## monoclinic scandium aluminum nitride ScAl₇N₈ (space group Cm), Co atom occupying a Sc lattice site, an ordered alloy
HSE06 hybrid DFT results
dNN(Co–N) at q = -1: 2.01 angstrom
Co off-site displacement, q = -1: 0.07 angstrom